## Mg3VO4 (R-3m)
DFT-r2SCAN results
enthalpy of formation: -2.79 eV/atom

## Mn₂FeSn (P4/mmm, tetragonal)
DFT-r2SCAN results
enthalpy of formation: 0.01 eV/atom